Computed values

Calculations on tetragonal FrCsAt₂ [P4/mmm, tetragonal] with r²SCAN+D3(BJ)-ATM yield a static dielectric constant κ of 7.
Calculations on ZnSnF6 [R-3] (-3% biaxial strain in the (0001) plane) with GGA-PBEsol yield a static dielectric constant κ of 7.
Calculations on orthorhombic barium zincate [Cmcm, orthorhombic] (+2% isotropic strain within the (010) plane) with r²SCAN+D3(BJ)-ATM yield a static dielectric constant κ of 18.
Calculations on rhombohedral NaBi₂TaO₆ [R3, rhombohedral] with r2SCAN meta-GGA yield a static dielectric constant κ of 29.
Calculations on monoclinic CaSbO₂Cl [P2₁/m, monoclinic] (-2% isotropic strain within the (001) plane) with r2SCAN meta-GGA yield a static dielectric constant κ of 11.
Calculations on CdHfO3 [R-3] (on the lattice of CaHfO3) with r2SCAN meta-GGA yield a static dielectric constant κ of 17.
With GGA-PBEsol, we obtain for orthorhombic Na₂CdCl₄ [Cmmm, orthorhombic] (constrained to the Na₂CdBr₄ lattice) a static dielectric constant κ of 8.
With r2SCAN meta-GGA, we obtain for MgLa2SnO6 [R-3] a static dielectric constant κ of 43. In the lab, LaMg0.5Sn0.5O3 (alloy, P21/c) shows a static permittivity of 20 (ceramic, microwave frequency).
Calculations on rhombohedral ordered Sc₀.₄In₀.₂Al₀.₄N [R3m, rhombohedral] with r2SCAN meta-GGA yield a static dielectric constant κ of 35.
With r2SCAN meta-GGA, we obtain for monoclinic CaZrP₂O₈ [C2/m, monoclinic] (constrained to the SrZrP₂O₈ lattice) a static dielectric constant κ of 19.
Calculations on monoclinic BeCdSe₂ [Cm, monoclinic] (at 0.5 GPa) with GGA-PBEsol yield a static dielectric constant κ of 10.
Calculations on tetragonal AGGS [I4̄, tetragonal] with GGA-PBEsol yield a static dielectric constant κ of 10.
Calculations on LaYO2F2 [P4mm] with r2SCAN meta-GGA yield a static dielectric constant κ of 15.
Calculations on orthorhombic ordered Cd₀.₄Zn₀.₆S₀.₄Se₀.₆ [Imm2, orthorhombic] with GGA-PBEsol (remark: doubtful) yield a static dielectric constant κ of 10.
Calculations on cubic strontium gallate [Fd3̄m, cubic] with GGA-PBEsol yield a static dielectric constant κ of 13. Experimentally, SrGa2O4 (phase not stated) has a static permittivity of 9.2 (ceramic, at microwave frequency, sintered at 1275 C).
With GGA-PBEsol, we obtain for K3H2Cl [P-3m1] a static dielectric constant κ of 7.